First-principles data

When Ga4AlAs5 (R3m) is calculated with r2SCAN meta-GGA, the formation energy is -0.49 eV/atom.
We ran PBEsol+DMFT at 600 K on Fe₂SiO₄ (#122) and found that its share of one kind of magnetic ion in the states at the poorer edge of the gap by DMFT is 0.00 %.
We ran HSE06 hybrid DFT on Ca₂Al₅F₁₉ (calcium aluminum fluoride) (#2) and found that its theoretical least direct gap is 9.71 eV.
We ran r2SCAN+rVV10 on NbBi₂Sb (niobium bismuth antimonide) (#12) and found that its magnetic moment is 0.00 μB/atom.